the RPA on a second structure type (on r²SCAN's orbitals) run on NaAlO2 (I-42d), type: NaFeO2 finished: random phase approximation (RPA) energy difference, α-NaFeO2-type minus given structure = 6 meV per atom, abs(ΔE_RPA) relative to the alpha-NaFeO2-type phase = 6 meV per atom
the RPA on a second structure type (on r²SCAN's orbitals) run on chalcopyrite ZnGeSb2 (I-42d), type: NaFeO2 finished: random phase approximation (RPA) energy difference, α-NaFeO2-type minus given structure = 193 meV per atom, abs(ΔE_RPA) relative to the alpha-NaFeO2-type phase = 193 meV per atom